Simulation summary

1. LiCd2GaTe4 [I-4]: HSE06 volume 32 Å3/atom
2. Hg₃S₂Se [P4̄m2], P4̄m2 ordering, 22% unlike pairs: PET-OMat-S (machine-learned potential) formation energy per atom -0.1 eV/atom
3. CaNbVO₆ [Cm], strained +1.5% in shear between [010] and [100]: r2SCAN strong-absorption edge at α = 10 × 10⁴ cm⁻¹ 3.070 eV, reflectance at 589 nm 17.08 %, 589 nm refractive index 2.409, k (589 nm) 0.000, 193 nm refractive index 2.028, k (193 nm) 1.258
4. TaNb2 [Cmmm]: LDA average DOS within approximately ±0.2 eV of the Fermi level 1.488 states/eV per atom
5. L21 MnCo₂Si, +1% (111) biaxial strain: MS-PBEl average DOS within approximately ±0.2 eV of the Fermi level 0.312 states/eV per atom, mean carrier speed at the Fermi energy 4.993 10⁵ m/s, spin polarisation of the electronic states near the Fermi level 99.99 %, maximum local spin moment 3.060 Bohr magnetons [measured: unstrained MnCo2Si (L21, Fm-3m): ordered moment 3.6 μB (for Mn)]
6. silver indium selenide (AgInSe₂) [P4₂/m], +1% [100] uniaxial strain: vdW-DF2 CBM effective mass 0.40 m0
7. ordered Ba₀.₅Sr₀.₅PtSn₃ [Amm2]: HSEsol (remark: doubtful) average DOS within approximately ±0.2 eV of the Fermi level 0.345 states/eV per atom
8. LaCo2Ga [P63/mmc]: PBEsol volume 18 Å3/atom
9. CaScPb₆ [P4/mmm], with the lattice vectors of CaScIn₆: r2SCAN theoretical E_gap 0.0 eV
10. CaTiIrAl [P4/nmm], -1.5% biaxial strain in the (110) plane: LAK volume 17 Å3/atom
11. TaSi₃C₄ [Amm2]: GFN1-xTB (tight binding) average DOS within approximately ±0.2 eV of the Fermi level 0.524 states/eV per atom
12. ordered Si₀.₅Ge₀.₁₂₅Sn₀.₃₇₅ [P3m1], +0.8% (0001) biaxial strain: PBEsol theoretical E_gap 0.0 eV
13. Cd4Sn2S3Te3 [P3m1], on the lattice of Pb4Sn2S3Te3: PBEsol average DOS within approximately ±0.4 eV of the Fermi level 0.119 states/eV per atom
14. NaLaIn₂Cl₆ [R3]: WC (remark: doubtful: it includes the strain energy of another functional's geometry) formation energy per atom -1.6 eV/atom
15. ZrIn₃ [I4/mmm]: OFR2 average DOS within approximately ±0.2 eV of the Fermi level 0.350 states/eV per atom, mean carrier speed at the Fermi energy 6.436 10⁵ m/s
16. delafossite PdCoO₂ [R3̄m], strained +3.6% in shear between [11̄00] and [0001]: r2SCAN (remark: doubtful) strain energy Es 2.542 meV per atom, τ 2.202 GPa
17. MnNi2Ga3 [P4/mmm], on the lattice of MnNi2Al3: PBEsol average DOS within approximately ±0.4 eV of the Fermi level 0.503 states/eV per atom, arithmetic mean of the Voigt and Reuss shear moduli 57.16 GPa, Young's modulus E in the Hill approximation 154.3 GPa, elastic constant C11 220.0 GPa, elastic constant C12 134.2 GPa, elastic constant C13 159.5 GPa
18. RhPtAl2 [Fm-3m]: SCAN+rVV10 average DOS within approximately ±0.2 eV of the Fermi level 0.632 states/eV per atom, mean carrier speed at the Fermi energy 4.810 10⁵ m/s
19. AcCd₂BiO₆ [R3], -1.2% (0001) biaxial strain: MGGAC direction-averaged hole mass mh (harmonic mean) 2.849 m0
20. SrLa₂Cu₃Ag₃ [P6̄2m]: WC (remark: doubtful: it includes the strain energy of another functional's geometry) formation energy per atom -0.1 eV/atom
21. ordered Ba₀.₅Sr₀.₅Te [P4/mmm]: PBEsol formation energy per atom -1.7 eV/atom
22. SrCoCdGa2 [P4/mmm]: LDA average DOS within approximately ±0.2 eV of the Fermi level 0.670 states/eV per atom
23. K2HfCu2S4 [C2/m]: SG4 (remark: doubtful: the gap is so narrow that the bands may be crossed or inverted) theoretical E_gap 0.1 eV
24. LaAu₂Li₂ [I4/mmm], -0.8% (001) biaxial strain: AM05 average DOS within approximately ±0.2 eV of the Fermi level 0.469 states/eV per atom, strain energy Es 0.721 meV per atom, average in-plane stress (tensile positive) -0.725 GPa
25. Co₃Ga [I4/mmm]: PET-OMat-S (machine-learned potential) formation energy per atom -0.1 eV/atom
26. CuCNTe [P6₃mc]: HSE06 theoretical E_gap 2.4 eV
27. Ba₂PtNiSb₂ [P6̄m2]: r2SCAN formation energy per atom -0.9 eV/atom
28. TaMoReSe₆ [Cm]: r2SCAN+D3(BJ) direction-averaged hole mass mh (harmonic mean) 1.155 m0
29. C₁₆H₃₀Si₂ [P1̄], external pressure of 1 GPa: r2SCAN+D3(BJ) theoretical lowest direct bandgap 3.932 eV
30. CaPtAl4Ge2 [R-3m]: BEEF-vdW average DOS within approximately ±0.2 eV of the Fermi level 0.304 states/eV per atom
31. Lu₄Sb₂BiAs [R3̄m], R3̄m ordering, 40% unlike pairs: PET-OMAD-S (machine-learned potential) (remark: doubtful: it relaxed to a cell whose proportions differ from the given one's by over 8%) volume 27 Å3/atom
32. GaSnBi [I4mm], +1% (100) biaxial strain: SCAN theoretical E_gap 0.0 eV